Simulation summary

Sr₂HfRuO₆ (C2/m, No. 12)
functional: DFT-PBEsol
electronic density of states near the Fermi level (within about 0.2 eV): 0.268 states/eV per atom
spin polarization P close to the Fermi level: -92.74 %

Hf₂ZrTi₂N₅ (R3m, No. 160), under biaxial strain of -1.5% in the (0001) plane
functional: DFT (LDA)
electronic density of states near the Fermi level (within about 0.2 eV): 0.334 states/eV per atom
E(ε) − E(0): 7.717 meV/atom
average of the two in-plane principal stresses (tension taken as positive): -8.030 GPa

Ag₃Ni₂In (P6̄m2, No. 187), (0001) in-plane biaxial strain of +2%, no out-of-plane cell relaxation
functional: DFT-PBEsol
electronic density of states near the Fermi level (within about 0.2 eV): 0.625 states/eV per atom
average of the two in-plane principal stresses (tension taken as positive): 4.742 GPa

GdLaRu₄Si₄ (Cmmm, No. 65), under biaxial strain of +0.5% in the (010) plane
functional: DFT-PBEsol
electronic density of states near the Fermi level (within about 0.2 eV): 0.521 states/eV per atom
spin polarization P close to the Fermi level: -4.18 %
maximum local spin moment: 6.807 Bohr magnetons
E(ε) − E(0): 0.747 meV/atom
average of the two in-plane principal stresses (tension taken as positive): 1.554 GPa

dinickel germanide (P6₃/mmc, No. 194), at 6 gigapascals
functional: DFT-PBEsol
electronic density of states near the Fermi level (within about 0.2 eV): 0.578 states/eV per atom

L1₁-ordered PtCu, under uniaxial strain of +1% in the [0001] direction
functional: DFT-PBE
electronic density of states near the Fermi level (within about 0.2 eV): 0.431 states/eV per atom
⟨vF⟩: 7.404 10⁵ m/s
E(ε) − E(0): 0.845 meV/atom
σ (uniaxial, tension positive): 2.343 GPa

Cu₆AlSn (Pmm2, No. 25)
functional: SCAN
electronic density of states near the Fermi level (within about 0.2 eV): 0.266 states/eV per atom

theta-tantalum(III) nitride, at 3 gigapascals
functional: DFT (LDA)
electronic density of states near the Fermi level (within about 0.2 eV): 0.037 states/eV per atom